Computed values

| Crystal | Symmetry | Functional | Result |
|---|---|---|---|
| Tl4HgBr6 | P4/mnc | r2SCAN | r2SCAN band gap without spin-orbit coupling 1.96 eV |
| AcTaS4 | I41/amd | r2SCAN+SOC | r2SCAN gap with SOC 2.13 eV |